Simulation summary

the reaction ring-C6* → chain-C6* on Si-terminated tetragonal MoSi2(112), chain-C6: a chain of bare carbon atoms, ring-C6: a ring of bare carbon atoms by harmonic transition-state theory on rev-vdW-DF2 (remark: this method missed its lab check on barriers; the surface itself rearranges) -> log10 of the backward rate constant in s⁻¹ (300 °C) -13.3
α-Al2O3 (R-3c), vacancy of Al, net spin 1 μB at charge -2 and 0 μB at charge -3 by r2SCAN (remark: less sure for a partly filled level; such barriers missed their lab check, and real ones can be far lower) -> Marcus capture barrier (hole capture at charge -3) 0.22 eV
SrNi₂Ge₂ (I4/mmm), at the r2SCAN equilibrium geometry by r2SCAN + Boltzmann transport with a constant mean free path (remark: this method missed its lab check; the bands' parts of the mean Hall coefficient nearly cancel, so unequal scattering could change even its sign) -> ordinary weak-field Hall coefficient at 295 K (negative if electron-like) (field along a) 0.101 ×10⁻¹⁰ m³/C, ordinary weak-field Hall coefficient at 295 K (negative if electron-like) (field along c) 0.508 ×10⁻¹⁰ m³/C, ordinary weak-field Hall coefficient at 295 K (negative if electron-like) (averaged over directions) 0.237 ×10⁻¹⁰ m³/C
amorphous InGaZnO4 (cooled at 3 K/ps), Ga atom (with a share of the trapped electrons; neighbours O at 1.86, 1.88 and 2.18 Å; nearest metal Zn at 2.44 Å; 1.67 Å from the defect) at an O vacancy holding one H (charge -1; as H on metal; the missing O was bonded to 1 In, 1 Ga and 2 Zn; nearest metals Ga at 1.7 Å, Zn at 1.9 Å, In at 2.4 Å, Zn at 2.5 Å and Ga at 3.5 Å) by LAK on r2SCAN geometries (remark: such values missed their lab check; a learned potential made the glass; it may ionize in a larger cell; metals trap two of the electrons, and in HSE06 such forms are almost never as stable as charge +1) -> quadrupole coupling C_Q of ⁷¹Ga 33.3 MHz, field-gradient asymmetry η 0.61
CsCl-type IrAl(110) with 7.9 F atoms per nm², deposited at random and annealed, mean of 2 samples, 101 Å² surface cell by r2SCAN + Boltzmann transport (remark: this method missed its lab check on pure metals; a wider cell would probably scatter more) -> diffuseness 1 - p of electron scattering (share of drift momentum lost, 0 if specular) 0.501, added resistivity times thickness per surface of a thick film (averaged over current directions) 21.75 μΩ cm nm, added resistivity times thickness per surface of a thick film (current along [001]) 17.32 μΩ cm nm, added resistivity times thickness per surface of a thick film (current along [1-10]) 26.02 μΩ cm nm
hydroxylated m-HfO₂(-111) with 2.3 terminal and 2.3 bridging OH groups per nm², band of the bend of OH bonded to two Hf (the higher in wavenumber of 2 such; 2 modes per cell) at the reacting site before the step O-H* + Hf(OMe)4 → O-Hf(OMe)3* + MeOH, 1.3 nm² per periodic cell by r2SCAN+rVV10 (remark: not checked against measurements) -> infrared intensity (per cell, field normal to the surface) 2.0 km/mol
near-interface Si dangling bond with three N back-bonds at Si₃N₄ on both polar faces of Al₀.₂₅Ga₀.₇₅N, 5.1 Å into the amorphous Si3N4 from interface 2, the N face, (000-1), of Al0.25Ga0.75N against Si3N4, total charge 0, reaction: Si• + HF → Si-F + H by HSE06 (remark: one path at one site in one model; the start was held apart, and is no minimum; the path dips below its start; not checked against measurements) -> reaction energy (final less initial state) -0.29 eV
intermediate species in the vapor-phase ligand exchange of WF₆ with Al(CH₃)₂Cl producing WClF₅ and Al(CH₃)₂F, singlet, with both the reactant and the product bonds by ωB97X-D3(BJ) -> W-F distance (bond that the reaction breaks) 2.08 Å, W-F Mayer bond order (bond that the reaction breaks) 0.48, Al-Cl distance (bond that the reaction breaks) 2.30 Å, Al-Cl Mayer bond order (bond that the reaction breaks) 0.58, W-Cl distance (bond that the reaction forms) 2.56 Å, W-Cl Mayer bond order (bond that the reaction forms) 0.62
rearranged amorphous SiO₂ with free OH groups after adsorption of 2.8 HF/nm², reaction HF(g) → HF(surface, split or whole), 1.45 nm² slab cell by RPBE//r2SCAN+rVV10 (remark: not checked against measurements; a rebuilt layer, which a real surface needn't reach; its edge-sharing tetrahedra may be unusually reactive; one patch of a glass that a learned potential made) -> mean reaction energy (from zero up to this coverage) -1.39 eV, mean reaction energy (from 1.4 per nm² up to this coverage) -0.96 eV
gaseous InMe2(CH2tBu), name: dimethyl(neopentyl)indium by ωB97M-V without VV10//ωB97X-D3(BJ) (remark: not checked against measurements) -> mean static electronic polarizability 18.9 Å³
amorphous In-Ga-Zn oxide (In:Ga:Zn = 4:2:3), O atom (bonded to 3 In and 1 Zn at 2.08 to 2.21 Å), defect-free, quenched sample 4 by LAK on r2SCAN geometries (remark: such values missed their lab check; a learned potential made the glass) -> quadrupole coupling C_Q of ¹⁷O 1.94 MHz
TiC (Fm-3m), platinum diffusion by exchange with a vacancy, substitutional on the C site, paired with V_C by PBEsol on r2SCAN geometries (remark: not checked against measurements; activation energies built on it missed their lab check) -> migration barrier (in all three dimensions) 2.71 eV, top of the highest hop in which the guest moves (above the lowest guest-vacancy pair) 0.79 eV